- CuGaZrS3 (space group Cmcm): r²SCAN electron effective mass m_e* along the a direction 0.29 m₀, m_e* along c 6.3 m₀, m_e*[010] 6.8 m₀
- LaScIrO6 (space group P-31c): r²SCAN m_e* in the ab plane 6.4 m₀, m_e* along c 5.6 m₀